DFT results

Task: estimate the rev-vdW-DF2 result for a (110)-oriented surface of MgSr2Zn (space group P4/mmm) (5.5 Å film) (remark: doubtful).
Answer: density of states within about 0.2 eV of the Fermi energy 0.850 states/eV per atom

Task: estimate the optB88-vdW result for a (11-20)-oriented surface of AgInSn (space group R3m) (5.0 Å film) (remark: doubtful).
Answer: density of states within about 0.2 eV of the Fermi energy 0.560 states/eV per atom

Q: What does vdW-DF-cx give for a (100)-oriented surface of AgPt4 (space group C2/m) (12.2 Å film)?
A: The density of states within about 0.2 eV of the Fermi energy is 1.590 states/eV per atom.

Q: What does TM give for a (010)-oriented surface of AlBaCu2 (space group Pmmn) (10.4 Å film) (remark: doubtful)?
A: The density of states within about 0.2 eV of the Fermi energy is 0.660 states/eV per atom.

Task: estimate the HSE06 result for CTaZr (space group C2/m).
Answer: density of states within about 0.2 eV of the Fermi energy 0.432 states/eV per atom

Q: What does HSE06 give for HfInPtRh (space group I-4m2)?
A: The density of states within about 0.2 eV of the Fermi energy is 0.142 states/eV per atom.

Task: estimate the LDA result for the (11-20) surface of YScAu2Ga2 (space group P-3m1) (8.8 Å film).
Answer: density of states within about 0.2 eV of the Fermi energy 0.650 states/eV per atom

Task: estimate the PBEsol result for a (11-20)-oriented surface of AgBi2Ni (space group P-3m1) (12.9 Å film) (remark: doubtful).
Answer: density of states within about 0.2 eV of the Fermi energy 0.464 states/eV per atom

Task: estimate the PBEsol result for a (100)-oriented surface of CInZr3 (space group C2/m) (9.7 Å film).
Answer: density of states within about 0.2 eV of the Fermi energy 0.854 states/eV per atom

Task: estimate the r2SCAN+SOC result for a (110)-oriented surface of IrRhSnZn (space group F-43m) (6.6 Å film).
Answer: density of states within about 0.2 eV of the Fermi energy 0.554 states/eV per atom

Task: estimate the r2SCAN+rVV10 result for the (001) surface of MoCoNi2 (space group Cmcm) (4.1 Å film).
Answer: density of states within about 0.2 eV of the Fermi energy 0.665 states/eV per atom

Task: estimate the SCAN+rVV10 result for a sheet of NbTe5 (space group Cmcm) (2 layers).
Answer: density of states within about 0.2 eV of the Fermi energy 0.412 states/eV per atom

Q: What does HSE06 give for CeNi2Si2 (space group I4/mmm)?
A: The density of states within about 0.2 eV of the Fermi energy is 0.561 states/eV per atom.

Q: What does r2SCAN+rVV10 give for W2MoCrN4 (space group P-6m2)?
A: The density of states within about 0.2 eV of the Fermi energy is 0.481 states/eV per atom.

Task: estimate the EV93 result for a (110)-oriented surface of PtRhScY (space group P4mm) (7.0 Å film) (remark: doubtful).
Answer: density of states within about 0.2 eV of the Fermi energy 0.690 states/eV per atom

Task: estimate the LDA result for a (10-10)-oriented surface of La2Sc (space group R32) (5.3 Å film).
Answer: density of states within about 0.2 eV of the Fermi energy 1.724 states/eV per atom

Task: estimate the HSE06 result for a (100)-oriented surface of Ni2SiSr (space group Pmmn) (7.9 Å film) (remark: doubtful).
Answer: density of states within about 0.2 eV of the Fermi energy 0.297 states/eV per atom

Task: estimate the r2SCAN+D4 result for a (001)-oriented surface of BiIn2Te (space group Cmcm) (15.3 Å film).
Answer: density of states within about 0.2 eV of the Fermi energy 0.232 states/eV per atom

Experimentally, CoFe (Pm-3m) has an ordered moment of 2.9 μB (for Fe, ordered alloy, neutron diffraction and magnetometer). Experimentally, Fe0.5Co0.5 (alloy) has a magnetic anisotropy constant of -0.0068 MJ/m³ (293 K, K1; composition in %).
Q: What does LDA give for CoFe (space group Pm-3m)?
A: The density of states within about 0.2 eV of the Fermi energy is 0.886 states/eV per atom, the average band velocity magnitude at EF is 3.054 10⁵ m/s, the spin polarisation near the Fermi level is -71.19 %, the highest spin moment of any atom is 2.604 Bohr magnetons, the magnetocrystalline anisotropy energy (MAE, easy axis positive) is 0.000 meV/atom and the E_MCA/V (easy axis positive) is 0.000 MJ/m³.

Q: What does r2SCAN+D3(BJ) give for a sheet of NbNiTe5 (space group Cmcm) (2 layers) (remark: doubtful)?
A: The density of states within about 0.2 eV of the Fermi energy is 0.248 states/eV per atom.

Task: estimate the HSE06 result for a (110)-oriented surface of C54 titanium disilicide (4.1 Å film).
Answer: density of states within about 0.2 eV of the Fermi energy 0.174 states/eV per atom

Q: What does LDA give for a (001)-oriented surface of Al4FeGe2Sc2 (space group I4/mmm) (9.4 Å film) (remark: doubtful)?
A: The density of states within about 0.2 eV of the Fermi energy is 0.339 states/eV per atom.

Q: What does r2SCAN give for a (100)-oriented surface of As2Ni7Te (space group I4/mmm) (5.7 Å film)?
A: The density of states within about 0.2 eV of the Fermi energy is 0.771 states/eV per atom.

Q: What does OFR2 give for BaIn4IrRh2 (space group R-3m)?
A: The density of states within about 0.2 eV of the Fermi energy is 0.541 states/eV per atom.